| Formula | Space group | System | Method | Remark | Result | experiment |
|---|---|---|---|---|---|---|
| 1T-manganese diselenide | P-3m1, no. 164 | - | mBEEF | - | mean density of states in a window of roughly ±0.4 eV centred on E$_{F}$ 0.258 states/eV per atom; spin polarization around the Fermi energy 79.08 %; maximum spin magnetic moment on a single atom 3.474 μ_B | MnSe2 (pyrite, Pa-3): ordered moment = 5 μB (for Mn) |
| hexagonal ScCuSi | P6$_{3}$/mmc, no. 194 | - | DFT (LDA) | - | mean density of states in a window of roughly ±0.4 eV centred on E$_{F}$ 0.500 states/eV per atom | - |
| orthorhombic WCo$_{5}$ | Cmmm, no. 65 | - | DFT (r2SCAN) | - | mean density of states in a window of roughly ±0.4 eV centred on E$_{F}$ 0.906 states/eV per atom; spin polarization around the Fermi energy -45.99 %; maximum spin magnetic moment on a single atom 1.552 μ_B | - |
| monoclinic ordered Ta$_{0.5}$Nb$_{0.5}$SeS | Pm, no. 6 | m/n superlattice, m = 2, n = 2 | rev-vdW-DF2 | - | mean density of states in a window of roughly ±0.4 eV centred on E$_{F}$ 0.504 states/eV per atom | - |
| tetragonal Ti$_{2}$Co$_{4}$CuRh | P4/mmm, no. 123 | m/n superlattice, m = 2, n = 2 | DFT (LDA) | - | mean density of states in a window of roughly ±0.4 eV centred on E$_{F}$ 1.081 states/eV per atom; spin polarization around the Fermi energy -10.70 %; maximum spin magnetic moment on a single atom 0.397 μ_B | - |
| tetragonal Ga$_{2}$SnBi$_{2}$ | I4/mmm, no. 139 | - | DFT (LDA) | - | mean density of states in a window of roughly ±0.4 eV centred on E$_{F}$ 0.481 states/eV per atom | - |
| 1T-tantalum(IV) selenide | P-3m1, no. 164 | - | DFT (LDA) | - | mean density of states in a window of roughly ±0.4 eV centred on E$_{F}$ 0.491 states/eV per atom | - |
| tetragonal Gd$_{2}$SbO$_{2}$ | I4/mmm, no. 139 | - | PBEsol+SOC | - | mean density of states in a window of roughly ±0.4 eV centred on E$_{F}$ 0.158 states/eV per atom; maximum spin magnetic moment on a single atom 6.727 μ_B; magnitude of the largest atomic orbital magnetic moment 0.026 μ_B | - |
| monoclinic ordered Zr$_{2}$Se$_{0.5}$S$_{0.5}$ | C2/m, no. 12 | - | DFT (r2SCAN) | - | mean density of states in a window of roughly ±0.4 eV centred on E$_{F}$ 0.544 states/eV per atom | - |
| 1T-VSeS | - | m/n superlattice, m = 1, n = 1 | DFT (LDA) | - | mean density of states in a window of roughly ±0.4 eV centred on E$_{F}$ 0.672 states/eV per atom | - |
| hexagonal TiPd$_{2}$Al | P6$_{3}$/mmc, no. 194 | - | DFT (PBEsol) | - | mean density of states in a window of roughly ±0.4 eV centred on E$_{F}$ 0.667 states/eV per atom | - |
| orthorhombic Ti$_{4}$Zn$_{2}$ON | Amm2, no. 38 | m/n superlattice, m = 1, n = 1 | SG4 | - | mean density of states in a window of roughly ±0.4 eV centred on E$_{F}$ 0.602 states/eV per atom | - |
| Sr3Ca3Zn2 | Pmma | 2 + 2 superlattice | DFT (PBEsol) | - | mean density of states in a window of roughly ±0.4 eV centred on E$_{F}$ 0.987 states/eV per atom | - |
| trigonal Sc$_{4}$CuAuZnAl | P3m1, no. 156 | m/n superlattice, m = 3, n = 3 | DFT (r2SCAN) | - | mean density of states in a window of roughly ±0.4 eV centred on E$_{F}$ 0.712 states/eV per atom | - |
| tetragonal Hf$_{2}$Zr$_{2}$C | P4/mmm, no. 123 | m/n superlattice, m = 3, n = 3 | BEEF-vdW | - | mean density of states in a window of roughly ±0.4 eV centred on E$_{F}$ 1.149 states/eV per atom | - |
| orthorhombic MnFeCo | Cmmm, no. 65 | m/n superlattice, m = 1, n = 1 | DFT (PBEsol) | doubtful | mean density of states in a window of roughly ±0.4 eV centred on E$_{F}$ 1.301 states/eV per atom | - |